{"formula": "tetragonal In4ZrSc5", "sg": "P4/mmm", "case": "(110)-oriented surface, film 4.6 angstroms in thickness", "xc": "DFT (LDA)", "calculated band gap [eV]": 0.00}
{"formula": "L12 Pt3Zr", "sg": "Pm-3m", "xc": "vdW-DF-cx", "calculated band gap [eV]": 0.00}
{"formula": "rhombohedral CuRb5Sb2", "sg": "R-3m", "xc": "DFT-r2SCAN", "calculated band gap [eV]": 1.12}
{"formula": "monoclinic SnGe4Si", "sg": "Cm", "case": "(010)-oriented surface, H-terminated 8.2 Å slab", "xc": "r2SCAN+D3(BJ)", "calculated band gap [eV]": 1.32}